First-principles data

Formula	System	Theory	Remark	Free surface segregation energy E_seg (bulk Al substitutional reference, most stable site on either fracture surface, exothermic negative) [eV]
Ga at the Σ5 (310)[001] symmetric tilt grain boundary in fcc Al	one solute atom per 1.01 nm²	DFT-r2SCAN	not checked against measurements	-0.57